tetragonal Fe9Ni16Hg4Bi (P4/mmm, No. 123) by r2SCAN -> shear modulus 38 GPa, Young's modulus 102 GPa
trigonal Ho14Si3As13 (P-3m1, No. 164) by r2SCAN -> bulk modulus 84 GPa
trigonal SrCaMg4N4 (P-3m1, No. 164) by HSE06 -> theoretical least direct gap 3.08 eV, theoretical band gap with spin-orbit coupling 3.07 eV, density 3.42 g/cm³, energy above competing phases 3 meV/atom
hexagonal Ga2AlS4 (P63/mmc, No. 194), treated as non-magnetic by r2SCAN+rVV10 -> theoretical band gap 1.74 eV
orthorhombic ordered NiSb0.5As0.5 (Pmmn, No. 59) by r2SCAN -> energy of formation -0.26 eV per atom
cubic Sr3PbSe3S (Pm-3m, No. 221) by r2SCAN+rVV10 -> binding energy of a hydrogen-like donor 2.1 meV, orbital radius of a hydrogen-like donor 65.8 Å, static permittivity that screens a point charge 49.8
triclinic Ca7MnTaW7O32 (P1, No. 1) by r2SCAN+U+rVV10 -> volume 12.5 Å³ per atom
tetragonal ordered In0.5Ga0.5Sb(110) (I-42d, No. 122) by r2SCAN+rVV10 -> ionization potential 4.73 eV
tetragonal Mn3FeCo4 (P4/mmm, No. 123) by r2SCAN -> largest atomic moment 3.13 μB, magnetisation 2.17 T, size of the spin polarisation at Fermi level 79 %, lead of parallel spins over the best other order 86 meV per magnetic atom
ThRh (Cmcm) by r2SCAN -> net moment 0.00 μB per atom
cubic AmTe(110) (Fm-3m, No. 225) by r2SCAN -> surface energy 0.63 J/m²
orthorhombic Ba2MoO5 (Pnma, No. 62) by r2SCAN -> density 6.12 g/cm³, energy above competing phases -31 meV/atom, cohesive energy 5.81 eV/atom
monoclinic Zn15Ni13Al2O30(OH)2 (Cm, No. 8) by r2SCAN+U -> largest atomic moment 1.68 μB, magnetisation 0.04 T, lead of parallel spins over the best other order -6 meV per magnetic atom
InGaO3 (R3c) by r2SCAN -> energy of formation -1.93 eV per atom
monoclinic GaAlSe3(112) (Cm, No. 8) by r2SCAN (remark: may be polar) -> surface energy 0.45 J/m²
rhombohedral Zr15WO9N16(10-11) (R3, No. 146) by r2SCAN -> surface energy 1.50 J/m²
Ti2Ta3Re3N12 (P-62m) by r2SCAN (remark: the magnetic order is undecided) -> net moment 0.06 μB per atom
Sr3PBr3 (I4132), Rb on Sr's site by the study of a defect (r2SCAN+rVV10, along one configuration coordinate) -> room-temperature width of the acceptor's emission band 0.35 eV, defect's Huang-Rhys factor 19.0
tetragonal MgHfN2 (I41/amd, No. 141) by r2SCAN+rVV10 -> shear modulus 161 GPa, Young's modulus 385 GPa
monoclinic Cs2TeBrClF4 (P21/c, No. 14) by r2SCAN -> energy of formation -2.24 eV per atom
triclinic Li7Sr8Mg2MnGa8Al14N31 (P1, No. 1) by r2SCAN -> theoretical band gap 2.03 eV
orthorhombic Hf2O(AsO4)2 (Cmce, No. 64) by r2SCAN -> energy of formation -2.48 eV per atom
orthorhombic ZrSn2Se4 (Pbam, No. 55) by r2SCAN+rVV10 -> net moment 0.00 μB per atom
monoclinic Li2TlMgSbSe4 (Cm, No. 8) by r2SCAN+rVV10 -> binding energy of a hydrogen-like donor 1.5 meV, orbital radius of a hydrogen-like donor 92.8 Å, static permittivity that screens a point charge 55.3